Simulation summary

Q: What does r2SCAN+D3(BJ) give for ordered GaSb<sub>0.5</sub>P<sub>0.5</sub> [Pmc2<sub>1</sub>, No. 26] (remark: doubtful: it includes the strain energy of another functional's geometry)?
A: The GaP–GaSb mixing energy (P63mc endmembers as reference) is 50.95 meV/atom.